r²SCAN predicts that Li3VO4 [P63mc] has a ρ_calc of 2.70 g/cm³ and an atomization energy per atom of 5.15 eV/atom.
r²SCAN predicts that ZnCoSe2 [P-4m2] has a largest local moment of 2.29 μB, a magnetization of 0.00 T and a magnetic energy difference ΔE = E_other − E_FM (lowest-energy other order) of -177 meV per magnetic atom.